Simulation summary

Hf₃Au₅ [P4/mmm], on the lattice of Ti3Au5
functional: WC
electronic density of states near the Fermi level (within about 0.2 eV): 0.507 states/eV per atom

ordered Hf₀.₅Zr₁.₅NiGeSi [Cm], -3% biaxial strain in the (010) plane
functional: DFT-r2SCAN
remark: doubtful: the average over energy may be far from the value at the Fermi level itself, and can even change the other way
electronic density of states near the Fermi level (within about 0.2 eV): 0.459 states/eV per atom